First-principles data

compound; symmetry; case; functional; result
Ta7Mo; Im-3m; -; mBEEF; mean density of states in a window of roughly ±0.4 eV centred on E_F 1.230 states/eV per atom
Zr4GaGeC2; P-6m2; Zr_i^× center, 32-atom supercell; DFT (PBEsol); mean density of states in a window of roughly ±0.4 eV centred on E_F 0.392 states/eV per atom
Mg2La3Ag; P4/mmm; Zn_Ag center, 1 out of 4; WC; mean density of states in a window of roughly ±0.4 eV centred on E_F 1.056 states/eV per atom
Ru3Co2Rh3; Pmm2; -; DFT (r2SCAN); "mean density of states in a window of roughly ±0.4 eV centred on E_F 1.103 states/eV per atom; spin polarisation of the electronic states near the Fermi level 2.40 %; largest atomic spin magnetic moment 1.939 Bohr magnetons; Ru3Rh5–Ru3Co5 mixing energy (Pmm2 endmembers as reference) 27.42 meV atom⁻¹"
neptunium trihydride; P-3m1; V_H^× center (site 1 of 3), 48-atom supercell; DFT (r2SCAN); "mean density of states in a window of roughly ±0.4 eV centred on E_F 0.326 states/eV per atom; total magnetic moment per cell 0.001 Bohr magnetons; largest atomic spin magnetic moment 3.758 Bohr magnetons"
Hf2TiNbN4; I-4m2; V_N^× center (next to 3 Hf, 1 Nb and 2 Ti), 32-atom supercell; DFT (PBEsol); mean density of states in a window of roughly ±0.4 eV centred on E_F 0.408 states/eV per atom
MoFePt14; P4/mmm; -; r²SCAN+rVV10; "mean density of states in a window of roughly ±0.4 eV centred on E_F 0.967 states/eV per atom; spin polarisation of the electronic states near the Fermi level -0.20 %; largest atomic spin magnetic moment 3.606 Bohr magnetons"
ScFeCo2Sb2; Pmn21; Pt_Fe center, 1 out of 4; DFT (PBEsol); "mean density of states in a window of roughly ±0.4 eV centred on E_F 0.585 states/eV per atom; spin polarisation of the electronic states near the Fermi level 17.02 %; total magnetic moment per cell 10.14 Bohr magnetons; largest atomic spin magnetic moment 2.780 Bohr magnetons"
ScPd5Ge2; Immm; -; r²SCAN+rVV10; mean density of states in a window of roughly ±0.4 eV centred on E_F 0.430 states/eV per atom
Ti3Ga2N; P4132; -; hybrid DFT (HSE06); mean density of states in a window of roughly ±0.4 eV centred on E_F 0.471 states/eV per atom
pentatantalum trisilicide; Fmmm; Al_Si center (10-fold site), 1 out of 12; r²SCAN+SOC; mean density of states in a window of roughly ±0.4 eV centred on E_F 0.311 states/eV per atom
Co3Ge4; C2/m; -; SG4; mean density of states in a window of roughly ±0.4 eV centred on E_F 0.845 states/eV per atom